Simulation summary

| formula | space group | case | method | remark | calculated bandgap [eV] | experimental value |
|---|---|---|---|---|---|---|
| Sc3MgAu4 | R-3m | - | DFT-r2SCAN | - | 0.0 | - |
| Ba₄PtO₆ | R-3c | - | DFT-HSE06 | - | 3.4 | - |
| ZrTi5C3 | C2/m | - | DFT-PBEsol | - | 0.0 | - |
| CsBiSiS₄ | P2₁/c | - | DD-r2SCANH with spin-orbit coupling | - | 3.3 | - |
| MgGaF₅ | P-1 | - | DFT-HSE06 | - | 8.0 | - |
| Sn₂Nb₂O₇ | P-1 | no spin | r2SCANh | - | 2.7 | Sn2Nb2O7 (pyrochlore, Fd-3m): band gap = 2.4 eV |
| InAsO₃ | R3m | - | DFT-HSE06 | - | 4.5 | - |
| ordered Mg₀.₇₅Zn₀.₂₅Te | P-43m | - | DFT-HSE06 | - | 2.8 | - |
| calcium tellurite | Pnma | - | DFT-HSE06 | - | 4.7 | - |
| K₂AgAs | Cmcm | - | DFT-HSE06 | - | 1.7 | - |
| CaZrGe₂O₇ | C2/c | - | DFT-r2SCAN | - | 4.9 | - |
| KHoO₂ | R-3m | - | DFT-r2SCAN | 4f levels left out | 4.5 | - |